DFT results

transition-state theory with Eckart tunneling on ωB97M-V//ωB97X-D3(BJ) predicts that the reaction of Sn(CH3)2F2 with HF to form Sn(CH3)F3 and CH4 in the gas phase (remark: this method missed its lab check on rates) has a log10(k∞/cm³ molecule⁻¹ s⁻¹) at 100 °C of -26.5, a log10(k∞/cm³ molecule⁻¹ s⁻¹) at 200 °C of -23.7, a log10(k∞/cm³ molecule⁻¹ s⁻¹) at 300 °C of -21.8 and a log10(k∞/cm³ molecule⁻¹ s⁻¹) at 400 °C of -20.5.
rev-vdW-DF2 predicts that the band of the bend of OH bonded to two Hf (the highest in wavenumber of 6 such; one mode per cell) at the reacting site before the step O-H* + O-HfCl3* → (O)2HfCl2* + HCl (earlier: HfCl4 binds at O-H and loses Cl as HCl) on a-HfO2 (6.7 OH/nm²) (1.2 nm² cell) (remark: not checked against measurements; one small patch, and a learned potential made the glass) has an infrared band strength per cell for out-of-plane polarisation of 5.2 km/mol.
ωB97X-D3(BJ) gives the reaction of SiH2ClOCH3 with CH3OH to form SiH2(OCH3)2 and HCl in the gas phase a distance between the Si and Cl atoms of the reacting bond in the first reactant of 2.06 Å, a Si–Cl Mayer bond order in the first reactant (reacting bond) of 1.13, a Hirshfeld partial charge on the Si atom of the first reactant of 0.41 e, a r(H-O) for the reacting bond of reactant 2 of 0.96 Å and a Mayer bond order (MBO) of the reactive H–O bond in the second reactant of 0.98.
HSE06 hybrid DFT gives interstitial H near the interface of pseudomorphic Ge on Si(001) (7.3 Å into the Ge from interface 1, bonded to 2 Ge at charge +1, bonded to 1 Ge at charge -1) (remark: one site in one model) a M_tot (spin) for charge state -1 of 0.00 Bohr magnetons, a distance from the H atom to its nearest bonded neighbor, Ge, in the -1 charge state of 1.692 Å and an atomic charge of H in the intrinsic atomic orbital basis, charge state -1 of -0.19 e.
DFT (PBEsol) predicts that antipolar orthorhombic (Pbca) ZrO2 with Sr on 6.25% of the cation sites and compensating vacancies on 3.12% of the O sites (clamped to the polar phase's (001) plane at -2% biaxial strain, in its own lowest orientation, one quasi-random Zr30Sr2O62 cell) (remark: not checked against measurements) has a smallest of the three pseudocubic lattice parameters of 4.955 Å, an intermediate pseudocubic lattice parameter of 5.173 Å and a long-axis lattice parameter of the pseudocubic cell of 5.276 Å.
DFT-LDA gives polar orthorhombic (Pca21) ZrO2 with Y on 3.12% of the cation sites, Gd on 3.12% of the cation sites and compensating vacancies on 1.56% of the O sites (stress-free, one quasi-random Zr30YGdO63 cell) a mean static relative permittivity at constant strain of 25.0, a clamped static relative permittivity along a (long axis) of 21.2, an ε22^S (static) of 26.3 and a polar-axis (c) static dielectric constant, strain-clamped of 27.7.
ωB97M-V/C-PCM//B3LYP-D4 predicts that rupture of the silicon–carbon bond of the low-k organosilicate model compound SiF3-CH3 by the F⁻ anion in an aqueous medium (6 further explicit waters, etchant at 1 mol/L, associative path) (remark: this method missed its lab check; no saddle was found, so a constrained structure stands in for it) has a ΔG_TS1 relative to the sum of the isolated reactants (Si–F bond making, T = 25 °C) of 32.5 kJ/mol.
DFT (PBEsol) predicts that the band of the bend of OH bonded to Si (mixed with the Si-O stretch of OH bonded to Si; motion of the slab's own bonds; 2 modes per cell) at the reacting site before the step O-H* + SiMe3(NEt2) → O-SiMe2(NEt2)* + CH4 on SiO2(101) (α-cristobalite, 4.9 single silanols/nm²) (1.6 nm² cell) (remark: not checked against measurements) has an infrared band strength per cell for out-of-plane polarisation of 30 km/mol.
r2SCAN on PBEsol geometries predicts that non-crystalline Ru48Mo12N40 (melt-quenched) (remark: some light atoms bonded to each other; not fully relaxed; a learned potential made the glass) has an approximate relative weight of Ru states in the projected DOS at EF of 78 %, an approximate relative weight of Mo states in the projected DOS at EF of 14 % and an approximate relative weight of N states in the projected DOS at EF of 7 %.
rev-vdW-DF2//r2SCAN+rVV10 predicts that the etch step (*Ge)3GeF + Cl2(g) → (*Ge)2GeClF + *GeCl (Cl2 breaking the Ge-Ge back bond) on Ge(111) with one F on each top Ge atom (1.25 nm² cell) (remark: not checked against measurements; a ligand bridges two atoms, which the equation doesn't show; other bonds change too) has a reaction energy referenced to the separated reactants of -1.14 eV.
transition-state theory on RPBE with r2SCAN+rVV10's prefactor gives the Al monomer at an A step (square microfacet) on Ir(111) (remark: the same calculation in r2SCAN+rVV10 missed its lab check on barriers) a jump rate per path parallel to the step at its foot, 25 °C of 0.34 s⁻¹, a jump rate per path parallel to the step at its foot, 100 °C of 170 s⁻¹, a jump rate per path parallel to the step at its foot, 250 °C of 190000 s⁻¹ and a jump rate per path parallel to the step at its foot, 400 °C of 9.8e+06 s⁻¹.
RPBE at r2SCAN's lattice predicts that O on N's site in wurtzite AlN (P63mc) (charge -1, Cs symmetry) has a shortest O–Al bond length at the defect of 1.758 Å.
HSE06-D3(BJ)//r2SCAN+rVV10 predicts that the etch reaction CuO(s) + 2 H(Me2amd)(g) → Cu(Me2amd)2(g) + H2O(g) (Me2amd = N,N'-dimethylacetamidinate) of CuO (bulk) (P21/c) (remark: only r2SCAN+rVV10 has a lab check's verdict; r2SCAN+rVV10 distorts this crystal's cell) has a ΔE_rxn per atom removed (overall reaction) of 1.08 eV.
PBE0-D3(BJ) gives the gas-phase reaction Al(Me-amd)(C2H5)2 → AlH(Me-amd)(C2H5) + C2H4 (Me-amd: N,N'-dimethylacetamidinate) (remark: the same calculation in ωB97M-V missed its lab check on main-group barriers) an activation entropy ΔS‡ at 298 K, 1 bar, one step of -9 J/(mol K).
RPBE//rev-vdW-DF2 gives the reaction Pt(CH3)2(CO)2* → Pt(CH2)(CH3)(CO)2* + H* on Si-terminated PtSi(011) (axes b < a < c) precovered with 15.8 Si per nm² (1.58 nm² cell) (remark: the surface itself rearranges; the search may have missed a lower arrangement of the layer; a lower path, on which other bonds change too, may exist) a barrier height from the adsorbed reactant to the transition state of 1.56 eV and a transition-state energy relative to the gas-phase reactant of 1.58 eV.
RPBE//rev-vdW-DF2 predicts that the reaction BH2N(C(CH3)(NCH3))(CH3)* → Me-amd* + BH2* on Rh(111) (Me-amd: N,N'-dimethylacetamidinate) (remark: a lower, chelated state may have been missed) has a barrier height from the adsorbed reactant to the transition state of 0.77 eV.
r2SCAN ΔSCF predicts that a N–H defect pair (N_P–H_i) in cubic InP (F-43m) (charge +1, atom: In with 1 N at 2.25 Å and 3 P at 2.54 to 2.58 Å, 2.3 Å from the defect) (remark: such values missed their lab check, which had only other elements; one k-point can split like atoms by about 0.3 eV) has an In 3d core-level shift (CLS) referenced to the ideal bulk crystal of 0.41 eV, an initial-state In 3d binding-energy shift with respect to the pristine crystal of 0.30 eV and a final-state relaxation contribution to the In 3d BE shift from the perfect-lattice value of 0.11 eV.
DFT (PBEsol) gives polar orthorhombic (Pca21) Hf0.5Zr0.5O2 with K on 6.25% of the cation sites and compensating vacancies on 4.69% of the O sites (stress-free, one quasi-random Hf15Zr15K2O61 cell, single domain, axis 1 the long one and 3 along the polarization as counted from fluorite) (remark: not checked against measurements; a more distorted form of the stress-free polar phase is lower) an elastic constant C44 of 75 GPa, an elastic constant C55 of 74 GPa and an elastic constant C66 of 98 GPa.
r2SCAN on HSE06 geometries gives a Re atom occupying an Al lattice site in corundum (Al2O3) (charge +1, spin 3/2, about C3 symmetry, nucleus: O with 3 Al at 1.88 to 2.07 Å and 1 Re at 2.02 Å, 2.02 Å from the atom with the most spin, mean of 3 alike) a ¹⁷O quadrupole coupling constant of 2.73 MHz and an integrated spin magnetization in the atom's Voronoi volume of 0.086 electrons.
HSE06 on r2SCAN geometries predicts that an O atom (bonded to 3 In; 2.02 Å from the defect) at an O vacancy (charge +2; the missing O was bonded to 2 In and 1 Zn; nearest metals In at 2.4 Å, Zn at 2.5 Å, In at 2.6 Å, In at 3.3 Å and In at 3.6 Å) in amorphous oxide with a metal composition of In:Ga:Zn = 10:1:1 (remark: such values missed their lab check; a learned potential made the glass; the structure isn't a minimum in HSE06; includes a lasting rearrangement of the glass) has a C_Q (e²qQ/h) of ¹⁷O of -3.59 MHz.
PBEsol on HSE06 geometries predicts that a F–Ti defect pair (F_O–Ti_Zr) in monoclinic ZrO2 (charge 0, spin 1/2, on the O site with 3 Zr at a mean 2.09 Å, about C1 symmetry, nucleus: F with 1 Ti at 2.14 Å and 2 Zr at 2.18 to 2.28 Å, part of the defect, 2.14 Å from the atom with the most spin) (remark: in a test radical the isotropic part was over 25% off the all-electron value) has an a_iso(¹⁹F) of -11.7 MHz and an anisotropic hf coupling A_aniso of ¹⁹F (A∥ = A_iso + 2A_aniso) of 11.5 MHz.
r2SCAN meta-GGA gives GeTe (R3m) (polar rhombohedral structure, in shear on (01-1-1) along [10-11], other stresses relaxed) a min. Ge-Te distance at max. stress (neighbors defined at zero strain) of 2.8 Å and a largest separation of initially neighbouring germanium and tellurium atoms at the highest stress reached of 3.35 Å.
r2SCAN on HSE06 geometries predicts that a Si–vacancy defect pair (Si_Ge–V_O) in rutile GeO2 (P4_2/mnm) (charge +1, spin 1/2, about C2v symmetry, nucleus: O with 3 Ge at 1.87 to 1.93 Å, 1.87 Å from the atom with the most spin) (remark: this charge is never the stable one) has a ¹⁷O quadrupole coupling constant of 8.85 MHz and an integrated spin magnetization in the atom's Voronoi volume of 0.106 electrons.
harmonic transition-state theory on rev-vdW-DF2 gives the reaction Ru(acac)* → Ru* + acac* on Al/Ru-terminated RuAl(110) (acac: acetylacetonate) (remark: this method missed its lab check on barriers) a log10 of the rate constant of the forward reaction in s⁻¹ at 200 °C of 7.3, a log10 of the rate constant of the forward reaction in s⁻¹ at 300 °C of 8.2, a log10 of the rate constant of the forward reaction in s⁻¹ at 400 °C of 8.8 and a lg(k_rev/s⁻¹) at 300 °C, site-normalised, unit coverages of 8.4.
RPBE gives a single Ru adatom at the triangular-microfacet B-type step edge of Ru(0001), Ni-substituted at every third edge site (remark: the same calculation in r2SCAN+rVV10 missed its lab check on barriers; functionals disagree on its spin; the added element's arrangement is assumed) an Ed on the upper terrace (hop mechanism) of 0.673 eV, a hop barrier for an adatom attached at the step's foot, moving along the step of 0.663 eV, a barrier for adatom descent by rolling over the step edge, from the upper-edge site of 0.558 eV and a step-edge (Ehrlich–Schwoebel) barrier for interlayer hopping, descent saddle minus terrace saddle of 0.147 eV.
r2SCAN+rVV10 predicts that the reaction Si-O + CH3OH → Si-OCH3 + H-O of one molecule with one Si-O bond in B- and P-doped silica glass with B:P:Si = 3:2:14 (simulated as Si28B6P4O75) (at one 1.61 Å bond picked as typical, with the attacked Si bonded to 4 O, and the leaving O to 2 Si at an angle of 137° to the bond) (remark: this method missed its lab check on reaction energies; the glass is a bond-switching model) has a reaction energy relative to the gas-phase molecule and the pristine glass (negative = exothermic) of 0.44 eV.
r2SCAN+rVV10 predicts that the reaction Si-N + H2S → Si-SH + H-N of one molecule with one Si-N bond in amorphous SiOCN (hydrogen content 11 at.%, cell composition Si40O40N18C10H14) (at one 1.74 Å bond picked as typical, with the attacked Si bonded to 2 O and 2 N, and the leaving N to 3 Si at angles of 107° and 124° to the bond) (remark: not checked against measurements; the glass is a bond-switching model) has an energy of the unreacted molecule adjacent to the bond vs. the isolated molecule and guest-free glass of -0.60 eV.
r2SCAN meta-GGA gives an O–H defect pair (O_As–H_i) in zincblende AlAs (charge +2, Cs symmetry, local vibrational mode: the 2nd highest of 7, a bend or wag of H across its bond to O) a wave number within the harmonic approximation of 1082 cm-1, a harmonic frequency calculated in the 64-atom host supercell with one k-point of 1088 cm-1, a wavenumber ν̃ in the harmonic approximation for ²H on the defect's H site of 790 cm-1 and a harmonic vibrational frequency with ¹⁸O substituted for ¹⁶O at the defect O atom of 1079 cm-1.
r2SCAN+rVV10//rev-vdW-DF2 predicts that gaseous AlC5H15N2 in the saturated vapor over solid Al2(NMe2)4(Me)2 (molecular crystal, space group P21/c, 4 formula units per primitive cell, hypothetical packing copied from the Ga analogue, an ordered model of a disordered crystal) (remark: the same calculation in rev-vdW-DF2 missed its lab check on differences between like compounds; melting and decomposition are ignored) has a molar fraction at a saturation vapour pressure of 1 Torr of 9.6e-08.
HSE06 hybrid DFT predicts that a Si dangling bond (backed by two Si and one O) with Al in place of the Si near the interface of HfO2/SiO2 on Si(001) (0.5 Å into the Si from interface 4, the lower (001) face of Si against SiO2) (remark: one site in one model; shallow levels aren't counted) has a thermodynamically stable charge state across the entire band gap of Si of 0.00 e.
HSE06 hybrid DFT gives a La–Ta defect pair (La_Zr–Ta_Hf) in ordered Hf0.5Zr0.5O2 (Pc) (polar orthorhombic phase, Hf and Zr in alternate (001) planes, charge +1, spin 1/2, about C1 symmetry, nucleus: Ta with 7 O at 1.93 to 2.24 Å, part of the defect, 5.12 Å from the atom with the most spin) (remark: a lower, rearranged state exists) an integrated spin magnetization in the atom's Voronoi volume of 0.000 electrons.
PBEsol on r2SCAN geometries gives an excess K atom in non-crystalline Ta4N (relaxed from the largest voids, mean over sites) (remark: the same calculation in r2SCAN missed its lab check; a learned potential made the glass; some hops end in hardly any well; single hops understate the barrier to diffusion) a lowest hopping barrier (single jump) of 1.96 eV and an insertion energy at the transition state of the easiest hop, with respect to bulk K of 6.66 eV.